stannite copper zinc germanium sulfide(112) in #121; r2SCAN (remark: may be polar); specific surface energy: 0.59 J/m2
ZnS2O6F2 in P-3; r2SCAN; density: 2.93 g/cm^3; E_compound − E_competing phases: -48 meV per atom; cohesion energy: 4.03 eV/atom
Pt3In7(110) in #229, slab: large; RPBE; DFT-RPBE CH3 adsorption energy: 0.90 eV
gallium antimonate (GaSbO4) in #65; HSE06; calculated VBM–CBM gap: 3.16 eV
Hg2CdTe3 in Cc; r2SCAN+rVV10; ΔE_f: -0.28 eV/atom
barium cadmium niobate (Ba3CdNb2O9) in #164; HSE06; calculated VBM–CBM gap: 4.49 eV
PtAu in #129; r2SCAN; volume per atom: 16.4 Å3/atom
V3MoO6 in R32; r2SCAN; compression modulus: 218 GPa
La2RhSi3 in #191; r2SCAN; elongation of the Wulff shape: 1; equilibrium crystal shape (ECS) flatness: 1.059; fraction of the Wulff shape covered by the predominant {hkl} family: 87 %; average surface energy of the equilibrium crystal shape: 1.20 J/m2; nanoparticle formation energy (size 5 nm): -0.776 eV/atom; Wulff shape sphericity Ψ: 0.92
Cu3(AsO4)2 in P-1; HSE06; calculated VBM–CBM gap: 3.91 eV
InTaO4 in Cmcm, (011) surface, on: anion; r2SCAN; E_ads(H) on an anion: -0.46 eV
Hf3C2O in C2/m, interstitial Cl; r2SCAN; ΔM_tot of the cell on adding one Cl atom: 0.00 Bohr magnetons
PbSnTe2 in #123; r2SCAN+rVV10; elongation of the Wulff shape: 1; equilibrium crystal shape (ECS) flatness: 1; fraction of the Wulff shape covered by the predominant {hkl} family: 27 %; average surface energy of the equilibrium crystal shape: 0.37 J/m2; nanoparticle formation energy (size 5 nm): -0.282 eV/atom; Wulff shape sphericity Ψ: 0.94
Ca2VO3 in #164; HSE06; ΔE_f: -2.81 eV/atom
L10 titanium aluminide(001); r2SCAN+rVV10; specific surface energy: 2.49 J/m2
LiBa8Ag7Te8F8(101) in #119; r2SCAN+rVV10; specific surface energy: 0.64 J/m2
V2Ru in I4/mmm, (112) surface; r2SCAN; specific surface energy: 3.28 J/m2
HfRu3B in Pm-3m, (111) surface; r2SCAN; specific surface energy: 2.83 J/m2
HfMn3 in #156; PBEsol; compression modulus: 215 GPa
Zr3PtN in #63; r2SCAN; density: 9.36 g/cm^3; E_compound − E_competing phases: -24 meV per atom; cohesion energy: 6.87 eV/atom; electronic DOS g(E_F): 0.48 per eV per atom
dysprosium niobate (DyNbO4) in #88; r2SCAN; energy of the self-trapped hole level above the valence band maximum: 1.47 eV; energy gain upon hole self-trapping: 0.40 eV
V2FeSi(110) in #40; r2SCAN; specific surface energy: 2.46 J/m2
Cr5Si(001) in #65; r2SCAN; specific surface energy: 2.25 J/m2
Ho2Hg3Pb3(112) in #47; the study of adsorption in HSE06 (starting from r2SCAN's structures); adsorption energy E_ads of H at the HSE06 level: -0.01 eV
Sr16ZrGe15O48 in Fm-3m, temperature: 300, carriers: electrons, doping: 19; r2SCAN; ratio of the maximum n-type power factor along the best axis to the worst-axis power factor at the same carrier concentration (AMSET, 300 K): 1.0; maximum n-type thermoelectric figure of merit at 300 K for an assumed κ_L: 0.10; deformation potential constant E_1 for electrons: 11.6 eV; electronic contribution to the dielectric constant as entered in AMSET: 4.2; AMSET input static dielectric constant ε_0: 21.6
BaCaAg3 in #63; r2SCAN+rVV10; elongation of the Wulff shape: 1.07; equilibrium crystal shape (ECS) flatness: 1.088; average surface energy of the equilibrium crystal shape: 0.69 J/m2; nanoparticle formation energy (size 5 nm): -0.094 eV/atom; Wulff shape sphericity Ψ: 0.93
Co2TiSi in Fm-3m; r2SCAN; √⟨v_F²⟩: 4.48 10⁵ m/s; a-axis plasma energy ħω_p: 2.99 eV; intraband plasma frequency for b-axis polarisation: 2.99 eV; Drude plasma frequency for E ∥ c: 2.99 eV
Gd5Pt2Sb in #140; r2SCAN; ΔE_f: -1.04 eV/atom
tetrapotassium pyrophosphate (K4P2O7) in #194; HSE06; calculated VBM–CBM gap: 5.37 eV
Tb2ZrAl9(113) in #123; r2SCAN; specific surface energy: 1.29 J/m2
Pt5In2(010) in #66; r2SCAN; workfunction: 4.66 eV
RhTaO4 in I41md; PBEsol's harmonic phonons, and in part a learned potential's expansion of a structure that it relaxed and DFT didn't; ΔE_g(ZPR): -244 meV; band gap shift ΔE_g at 300 K with respect to the static-lattice value: -335 meV; temperature derivative of the energy gap around 300 K: -0.526 meV/K